Calculated properties

Compound  System  Functional  Remark  Result
unmodified HfO2(-111) in the monoclinic phase  ordered monolayer of the thiol C12H26S (R-SH → RS* + H*, R = dodecyl, H* on a surface anion), 2.29 molecules/nm², 1 per cell  rev-vdW-DF2  -  total number of gauche linkages in the tails 0 per cell; average number of bonds between adsorbate and surface, N_b 2 per molecule; average S(molecule)–Hf(surface) bond distance 2.74 angstrom
clean copper (111) surface  ordered monolayer of the thiol C11H25NS (R-SH → RS* + ½ H2, R = 11-aminoundecyl), 3.64 molecules/nm², 1 per cell  rev-vdW-DF2  without the metal adatoms that real thiolates bind  total number of gauche linkages in the tails 0 per cell; average number of bonds between adsorbate and surface, N_b 2 per molecule; average S(molecule)–Cu(surface) bond distance 2.28 angstrom
clean tungsten (110) surface  ordered monolayer of the sulfonic acid C12H26O3S (R-SO3H → RSO3* + ½ H2, R = dodecyl), 4.72 molecules/nm², 1 per cell  rev-vdW-DF2  -  total number of gauche linkages in the tails 0 per cell; average number of bonds between adsorbate and surface, N_b 3 per molecule; average O(molecule)–W(surface) bond distance 2.24 angstrom
clean molybdenum (110) surface  ordered monolayer of the alkyne C12H5F17 (R-C≡CH → RCC* + ½ H2, R = 1H,1H,2H,2H-perfluorodecyl), 2.38 molecules/nm², 1 per cell  rev-vdW-DF2  -  total number of gauche linkages in the tails 0 per cell; average number of bonds between adsorbate and surface, N_b 6 per molecule; average C(molecule)–Mo(surface) bond distance 2.21 angstrom